Computed values

Q: What does MACE-MPA-0 (machine-learned potential) give for Ta4AsP7 in P1?
A: The bulk modulus is 154 GPa.

Q: What does DFT-PBEsol give for Ca2Zn3CdGa2Al2 in C2?
A: The bulk modulus is 64 GPa.